Calculated properties

We ran Boltzmann equation in r2SCAN on Au1 Cu2 Se4 V1 (space group P-42c, tetragonal) and found that its fraction of the phonon thermal conductivity carried by interband tunneling at 300 K (r2SCAN BTE) is 3.87 %, its mean ratio of phonon line width to phonon frequency at 300 K (DFT-BTE, r2SCAN) is 2.36 % and its average κL at 300 K (BTE, r2SCAN) is 1.93 W m-1 K-1.
When O20 Sn7 Ti3 (space group Cmmm, orthorhombic) is calculated with Boltzmann equation in r2SCAN, the fraction of the phonon thermal conductivity carried by interband tunneling at 300 K (r2SCAN BTE) is 5.15 %, the κL,max/κL,min at 300 K (r2SCAN, BTE) is 1.28, the r2SCAN phonon thermal conductivity κph in the direction of poorest heat conduction at 300 K is 14.6 W m-1 K-1, the mean ratio of phonon line width to phonon frequency at 300 K (DFT-BTE, r2SCAN) is 1.45 % and the average κL at 300 K (BTE, r2SCAN) is 16.18 W m-1 K-1.
When wurtzite MgTe (space group P63mc, hexagonal) is calculated with Boltzmann equation in r2SCAN+rVV10, the fraction of the phonon thermal conductivity carried by interband tunneling at 300 K (r2SCAN BTE) is 0.00 %, the κL,max/κL,min at 300 K (r2SCAN, BTE) is 1.21, the 300 K lattice thermal conductivity (LTC) in the lowest-κ direction from r2SCAN Boltzmann transport calculations is 12.61 W m-1 K-1, the mean ratio of phonon line width to phonon frequency at 300 K (DFT-BTE, r2SCAN) is 0.90 %, the average κL at 300 K (BTE, r2SCAN) is 13.48 W m-1 K-1 and the direction-averaged lattice thermal conductivity κL for 20 nm grains at 300 K from dispersion-corrected r2SCAN is 2.8 W m-1 K-1.
We ran Boltzmann equation in r2SCAN+rVV10 on Sb2 Zn1 (space group I4122, tetragonal) and found that its fraction of the phonon thermal conductivity carried by interband tunneling at 300 K (r2SCAN BTE) is 3.93 % and its mean ratio of phonon line width to phonon frequency at 300 K (DFT-BTE, r2SCAN) is 2.39 %.
We ran Boltzmann equation in r2SCAN+rVV10 on zincblende MgSe and found that its fraction of the phonon thermal conductivity carried by interband tunneling at 300 K (r2SCAN BTE) is 0.69 %, its κL,max/κL,min at 300 K (r2SCAN, BTE) is 1.00, its 300 K lattice thermal conductivity (LTC) in the lowest-κ direction from r2SCAN Boltzmann transport calculations is 25.40 W m-1 K-1, its mode-averaged phonon linewidth normalized by frequency at 300 K in r2SCAN with van der Waals corrections is 0.7 % and its average κL at 300 K (BTE, r2SCAN) is 25.40 W m-1 K-1.
When Al2 Mg1 P4 Si1 (space group Pmn21, orthorhombic) is calculated with Boltzmann equation in r2SCAN+rVV10, the fraction of the phonon thermal conductivity carried by interband tunneling at 300 K (r2SCAN BTE) is 0.50 %, the κL,max/κL,min at 300 K (r2SCAN, BTE) is 1.02, the 300 K lattice thermal conductivity (LTC) in the lowest-κ direction from r2SCAN Boltzmann transport calculations is 34.04 W m-1 K-1, the mean ratio of phonon line width to phonon frequency at 300 K (DFT-BTE, r2SCAN) is 0.46 % and the mean phonon thermal conductivity κph at 300 K calculated using r2SCAN with van der Waals corrections is 34.5 W m-1 K-1.
We ran Boltzmann equation in r2SCAN on Ga3 H1 N3 Na1 (space group R3m, rhombohedral) and found that its fraction of the phonon thermal conductivity carried by interband tunneling at 300 K (r2SCAN BTE) is 0.83 %, its ratio of the largest to the smallest principal lattice thermal conductivity at 300 K calculated with r2SCAN is 7.4, its r2SCAN phonon thermal conductivity κph in the direction of poorest heat conduction at 300 K is 6.41 W m-1 K-1, its mean fractional phonon linewidth ⟨Γ/ω⟩ at T = 300 K from r²SCAN is 0.7 % and its average κL at 300 K (BTE, r2SCAN) is 33.69 W m-1 K-1.
We ran Boltzmann equation in r2SCAN on O8 Pd3 Sn1 (space group Pm, monoclinic) and found that its fraction of the phonon thermal conductivity carried by interband tunneling at 300 K (r2SCAN BTE) is 0.69 %, its ratio of the largest to the smallest principal lattice thermal conductivity at 300 K calculated with r2SCAN is 3.7, its r2SCAN phonon thermal conductivity κph in the direction of poorest heat conduction at 300 K is 18.35 W m-1 K-1, its mean fractional phonon linewidth ⟨Γ/ω⟩ at T = 300 K from r²SCAN is 0.4 % and its average κL at 300 K (BTE, r2SCAN) is 37.11 W m-1 K-1.
We ran Boltzmann equation in r2SCAN+rVV10 on pyrite-type CdSe2 (space group Pa-3, cubic) and found that its fraction of the phonon thermal conductivity carried by interband tunneling at 300 K (r2SCAN BTE) is 13.00 %, its κL,max/κL,min at 300 K (r2SCAN, BTE) is 1.00, its 300 K lattice thermal conductivity (LTC) in the lowest-κ direction from r2SCAN Boltzmann transport calculations is 1.71 W m-1 K-1, its mean ratio of phonon line width to phonon frequency at 300 K (DFT-BTE, r2SCAN) is 4.30 % and its average κL at 300 K (BTE, r2SCAN) is 1.71 W m-1 K-1.
We ran Boltzmann equation in r2SCAN on Y2GeO5 (space group C2/c) and found that its fraction of the phonon thermal conductivity carried by interband tunneling at 300 K (r2SCAN BTE) is 16.62 %, its κL,max/κL,min at 300 K (r2SCAN, BTE) is 1.12, its 300 K lattice thermal conductivity (LTC) in the lowest-κ direction from r2SCAN Boltzmann transport calculations is 3.02 W m-1 K-1, its mean ratio of phonon line width to phonon frequency at 300 K (DFT-BTE, r2SCAN) is 2.17 % and its directionally averaged lattice contribution to the thermal conductivity at 300 K (DFT, r2SCAN) is 3.2 W m-1 K-1.
When Bi2 Ge2 Mg7 (space group R-3m, rhombohedral) is calculated with Boltzmann equation in r2SCAN, the fraction of the phonon thermal conductivity carried by interband tunneling at 300 K (r2SCAN BTE) is 13.47 %, the κL,max/κL,min at 300 K (r2SCAN, BTE) is 1.87, the 300 K lattice thermal conductivity (LTC) in the lowest-κ direction from r2SCAN Boltzmann transport calculations is 1.14 W m-1 K-1, the mean ratio of phonon line width to phonon frequency at 300 K (DFT-BTE, r2SCAN) is 3.39 % and the directionally averaged lattice contribution to the thermal conductivity at 300 K (DFT, r2SCAN) is 1.8 W m-1 K-1.
When ordered Hg0.5Zn0.5Se (space group P3221, trigonal) is calculated with Boltzmann equation in r2SCAN+rVV10, the fraction of the phonon thermal conductivity carried by interband tunneling at 300 K (r2SCAN BTE) is 9.80 %, the κL,max/κL,min at 300 K (r2SCAN, BTE) is 1.39, the 300 K lattice thermal conductivity (LTC) in the lowest-κ direction from r2SCAN Boltzmann transport calculations is 1.13 W m-1 K-1, the mean ratio of phonon line width to phonon frequency at 300 K (DFT-BTE, r2SCAN) is 2.73 % and the mean phonon thermal conductivity κph at 300 K calculated using r2SCAN with van der Waals corrections is 1.42 W m-1 K-1.